Computed values

La₂SnO₂S₃ [Pnma, no. 62], p-type transport by HSE06 + spin-orbit coupling → thermopower at 900 K for a doping level of 1e+18 cm⁻³ 716 μV/K, thermopower at 900 K for a doping level of 1e+19 cm⁻³ 518 μV/K, thermopower at 900 K for a doping level of 1e+20 cm⁻³ 326 μV/K, thermopower at 900 K for a doping level of 1e+21 cm⁻³ 160 μV/K
tetragonal Ru₂Si₃ by DFT (r2SCAN) → maximum phonon wavenumber 529 cm-1, average phonon frequency ⟨ω⟩ 271 cm-1, ΘD from the first moment of the phonon DOS 519 K, max. phononic bandgap width 53 cm-1, zero-point energy correction 50.4 meV atom⁻¹, isochoric specific heat capacity (298 K) 0.372 J g⁻¹ K⁻¹; vs measured: Ru2Si3 (phase not stated): Debye temperature = 435 K (1.5 to 5 K)
magnesite (MgCO₃) [R3̄c, no. 167], p-type transport by r2SCAN + spin-orbit coupling → thermopower at 600 K for a doping level of 1e+18 cm⁻³ 886 μV/K, thermopower at 600 K for a doping level of 1e+19 cm⁻³ 687 μV/K, thermopower at 600 K for a doping level of 1e+20 cm⁻³ 489 μV/K, thermopower at 600 K for a doping level of 1e+21 cm⁻³ 290 μV/K
TaN [I4₁md, no. 109], electrons in the conduction band by r2SCAN + spin-orbit coupling (remark: The undoped crystal's own electrons and holes change the coefficient by 10 μV/K or more up to 10¹⁸ per cm³ at 600 K and up to 10¹⁹ at 900 K, and the second set's often at heavier doping and lower temperature too. Those values, of which some even have their sign reversed, hang on the gap, and on giving electrons and holes the same relaxation time. r2SCAN usually makes a gap too narrow. HSE06 gives these bands a gap of 0.75 eV) → maximum S²σ/τ at 300 K 22 ×10¹⁰ W/(m K² s), maximum S²σ/τ at 600 K 79 ×10¹⁰ W/(m K² s), maximum S²σ/τ at 900 K 140 ×10¹⁰ W/(m K² s)